Computed values

When Au2SiSe3 [Imm2] is calculated with DFT (PBEsol), the ΔEf is -0.05 eV/atom.
We ran rev-vdW-DF2 on AlPSiS [P3m1] and found that its mean atomic volume is 21.3 A^3/atom.
We ran hybrid DFT (HSE06) on Ta2AsP [R3m] and found that its electronic density of states near the Fermi level (within about 0.2 eV) is 0.455 states/eV per atom and its avg. Fermi velocity vF is 5.435 10⁵ m/s.
We ran DFT (r2SCAN) on InAlAsSb [Pmm2] (at 2 GPa) and found that its mean atomic volume is 27.8 A^3/atom.
When Sn2BiSbSe5 [Cm] is calculated with PET-MAD-S 1.6 (machine-learned potential) (remark: without LO-TO splitting), the highest phonon wavenumber at q = 0 (without LO–TO splitting) is 163 cm⁻¹.
We ran rVV10 on ReSn2S2Se4 [P3m1] and found that its ΔEf is -0.21 eV/atom.
We ran DFT (PBEsol) on HfAl7 [Fm-3m] and found that its bulk modulus B0 is 94 GPa.
When the Sr-Pd-Cu compound Sr2PdCu [R3m] is calculated with CHGNet 0.3.0 (machine-learned potential), the lowest optical-branch frequency at the BZ center (negative for an imaginary mode) is 50.53 cm⁻¹.
We ran DFT (r2SCAN) on GaAl3BP5 [R3m] (+2% biaxial strain in the (0001) plane) and found that its mean atomic volume is 19.4 A^3/atom.
We ran DFT (PBEsol) on Ga4Al3N7 (gallium aluminum nitride) [R3m] and found that its ΔEf is -0.66 eV/atom.
We ran DFT (r2SCAN) on the Zr-Au-Zn compound ZrAu2Zn [P4/mmm] and found that its mean atomic volume is 17.6 A^3/atom.
When SiO2 [Cc] (+1.6% biaxial strain in the (010) plane, other dimensions held) is calculated with BKS (force field) (remark: doubtful: it relaxed to a cell whose proportions differ from the given one's by over 8%), the average in-plane stress (tensile positive) is 2.420 GPa.